| compound | symmetry | case | method | remark | result |
|---|---|---|---|---|---|
| ordered Ga0.875Al0.125As | F-43m, No. 216 | molybdenum atom occupying an aluminum lattice site, alloy with ordered site occupancies | DD-RSH-CAM | - | highest stable charge state 1 e; minimum stable charge state -1 e |
| ordered In0.25Al0.75P | P-43m, No. 215 | platinum atom occupying an aluminum lattice site, alloy with ordered site occupancies | r²SCAN with HSE06 band edges | a charge may not be stable | highest stable charge state 2 e |
| ordered Mg0.25Zn0.75Se | P-43m, No. 215 | interstitial silver atom, alloy with ordered site occupancies | HSE06 | a lower state may be missing; this method missed its lab check | highest stable charge state 1 e; minimum stable charge state 0.00 e |
| B-Ta2O5 | C2/c | Co on Ta's site | HSE06 | a further charge may be stable; this method missed its lab check | highest stable charge state 6 e; minimum stable charge state -3 e |
| ordered In0.25Al0.75As | P-43m, No. 215 | oxygen atom occupying an arsenic lattice site, alloy with ordered site occupancies | DD-RSH-CAM | this method missed its lab check | highest stable charge state 1 e; minimum stable charge state -1 e |
| P on S's site in free-standing monolayer MoS2 (2H) under 4% biaxial tension | - | - | HSE06 | - | most positive stable charge state 0.00 e; lowest stable charge state -1 e |
| ordered Mg0.125Zn0.875Se | F-43m, No. 216 | tantalum atom occupying a magnesium lattice site, alloy with ordered site occupancies | r²SCAN with HSE06 band edges | a further charge may be stable | highest stable charge state 3 e; minimum stable charge state 0.00 e |
| trigonal lithium metaniobate | - | potassium atom occupying a lithium lattice site | HSE06 | the carriers may be the host's own; a charge may not be stable; a further charge may be stable | highest stable charge state 4 e |
| ordered Mg0.5Zn0.5Se | P-4m2, No. 115 | titanium atom occupying a zinc lattice site, alloy with ordered site occupancies | HSE06 | this method missed its lab check | highest stable charge state 2 e; minimum stable charge state 0.00 e |
| hafnon (hafnium(IV) silicate) | - | interstitial nickel atom | r²SCAN with HSE06 band edges | a lower state may be missing; a further charge may be stable | highest stable charge state 3 e |
| Si2CN4 (silicon carbodiimide nitride) | Aea2, No. 41 | gadolinium atom occupying a carbon lattice site | HSE06 | a further charge may be stable; not checked against measurements | highest stable charge state 3 e; minimum stable charge state -1 e |
| ordered Hf0.5Zr0.5O2 | P-1, No. 2 | interstitial cobalt atom, alloy with ordered site occupancies | DD-RSH-CAM | a lower state may be missing; the carriers may be the host's own; a charge may not be stable; this method missed its lab check | highest stable charge state 5 e |